rhombohedral Hf<sub>2</sub>Y in #166 by PBEsol -> theoretical VBM–CBM gap 0.00 eV
rhombohedral Al<sub>2</sub>GaBP<sub>4</sub> in #160, under biaxial strain of +1.2% in the (0001) plane by rev-vdW-DF2 -> theoretical E<sub>g</sub> (direct) 0.885 eV